Calculated properties

Task: estimate the DFT (r2SCAN) result for Zr2HF (P-4m2) (remark: doubtful: the cell and its end members may not have kept one structure).
Answer: ΔE_mix vs. P42/mmc ZrH and P42/mmc ZrF -44.72 meV per atom